{"formula": "Ta2O5", "sg": "I4/mmm", "case": "at 1.5 GPa", "xc": "HSE06@PBE", "calculated band-gap energy [eV]": 3.47, "lab value": "Ta2O5 (phase not stated): band gap 4.0 eV (n-type)"}
{"formula": "Bi2MnAlO6", "sg": "P4/mmm", "case": "at 8 GPa", "xc": "DFT-HSE06", "magnetization M [μB per atom]": 0.39}
{"formula": "PtCoFe", "sg": "C2/m", "case": "+3% biaxial strain in the (100) plane, other dimensions held", "xc": "rSCAN", "calculated band-gap energy [eV]": 0.00}
{"formula": "Sn2Ca2O5Te", "sg": "I422", "case": "at 2 GPa", "xc": "DFT-r2SCAN", "calculated band-gap energy [eV]": 0.00}
{"formula": "GeSi2N4", "sg": "Pm", "case": "-0.75% biaxial strain in the (100) plane", "xc": "GFN1-xTB (tight binding)", "calculated minimum direct energy gap [eV]": 4.218}
{"formula": "KAlTe2", "sg": "I4/mcm", "xc": "PBE0", "calculated band-gap energy [eV]": 3.02}
{"formula": "ZnHgSeTe", "sg": "P3m1", "case": "-1.5% biaxial strain in the (11-20) plane", "xc": "DFT-PBEsol", "lowest zone-center optical phonon frequency (negative if imaginary) [1/cm]": 27.13}
{"formula": "GaInSc2N4", "sg": "C2", "xc": "DFT (LDA)", "formation enthalpy [eV atom⁻¹]": -1.23}